{"compound": "diffusion of the pair of substitutional Cl and a vacancy on Rh sites along the Σ5 (310)[001] symmetric tilt grain boundary in CsCl-type RhAl", "method": "DFT-PBEsol", "remark": "not checked against measurements", "defect formation energy at the boundary minus that of the same defect in bulk RhAl [eV]": -2.11}